LuNbO₄ (lutetium orthoniobate) (C2/m), (001) facet, 13.5 Å film / r2SCAN / conduction band minimum below the vacuum level 4.12 eV
KNa2P (Pmmn), (100) surface, 19.6 Å film / HSE12 / conduction band minimum below the vacuum level 2.72 eV
Sc₂Zr₂O₇ (scandium zirconium oxide) (C2/m), (010) facet, 13.3 Å film / r2SCAN / conduction band minimum below the vacuum level 2.65 eV
ThCl₄ (thorium chloride) (I4₁/a), (100) facet, 6.4 Å film / r2SCAN (remark: doubtful: the cells may differ in a second way, such as a distortion that only some of them made, so their differences needn't come from the stated change) / conduction band minimum below the vacuum level 3.89 eV
BiSeBr (bismuth selenide bromide), neutral Bi vacancy defect (Vac_Bi) in a sheet, 36-atom cell / PBEsol (remark: doubtful) / conduction band minimum below the vacuum level 6.30 eV
YBO2Se (Cmc21), (100) surface, 8.4 Å film / vdW-DF / conduction band minimum below the vacuum level 2.50 eV
ZrO₂ (zirconium(IV) oxide), (110) slab, about 7 Å thick / r2SCAN / conduction band minimum below the vacuum level 2.35 eV
HfSn2S2Se4, neutral S vacancy in a sheet, 27-atom cell / SCAN+rVV10 (remark: doubtful) / conduction band minimum below the vacuum level 5.27 eV
ordered GaSe₀.₅S₀.₅ (Cm), 2D sheet, 1 layer / vdW-DF-cx (remark: doubtful) / conduction band minimum below the vacuum level 3.54 eV
Na2ZrTeO6 (R-3), (11-20) surface, 5.5 Å film / sX-LDA / conduction band minimum below the vacuum level 3.36 eV
VPtSe₄ (vanadium platinum selenide) (C2/m), 2D sheet, 1 layer / r2SCAN+D3(BJ) (remark: doubtful: the cells may differ in a second way, such as a distortion that only some of them made, so their differences needn't come from the stated change) / conduction band minimum below the vacuum level 4.78 eV
InGa3P2As2 (Cm), (010) surface, 6.0 Å film / r2SCAN / conduction band minimum below the vacuum level 4.72 eV
Sc₆ReO₁₂ (scandium rhenium oxide) (R-3), (10-11) facet, 11.7 Å film / PBEsol / conduction band minimum below the vacuum level 4.58 eV
SrCaMgP₂ (strontium calcium magnesium phosphide), (110) slab, about 8 Å thick (on the ordered crystal's own axes), with Ba for the outermost Ca / PBEsol / conduction band minimum below the vacuum level 1.68 eV
CdS (P42/mnm), (110) surface, 12.5 Å film / HSE06 / conduction band minimum below the vacuum level 4.82 eV [experiment: CdS (P63mc): electron affinity = 4.5 eV]
honeycomb lithium iridate(010) slab, 8.4 Å film / LDA / conduction band minimum below the vacuum level 5.24 eV
SrMg2P2 (P-3m1), (11-20) surface, 6.4 Å film / PBEsol / conduction band minimum below the vacuum level 3.30 eV
BaAgBiTe₃ (barium silver bismuth telluride) (P2₁/m), (010) facet, 9.0 Å film / LDA / conduction band minimum below the vacuum level 3.82 eV
ScTiTaO₆ (scandium titanium tantalum oxide) (P4₂nm), (100) facet, 7.1 Å film / PBEsol / conduction band minimum below the vacuum level 5.10 eV
BaCuAs (barium copper arsenide) (P2₁3), (001) facet, 6.6 Å film / LDA / conduction band minimum below the vacuum level 2.49 eV
RbAgS3 (C2/c), (001) surface, 10.5 Å film / PBEsol / conduction band minimum below the vacuum level 3.26 eV
Sr₂OsH₆ (strontium osmium hydride) (Fm-3m), (110) facet, 5.3 Å film / AM05 / conduction band minimum below the vacuum level 0.74 eV
aragonite (calcium carbonate), (001) facet, 15.9 Å film / HISS / conduction band minimum below the vacuum level 0.59 eV
MgGa₂Te₄ (magnesium gallium telluride) (I-42m), (101) facet, 10.7 Å film / PBEsol / conduction band minimum below the vacuum level 4.15 eV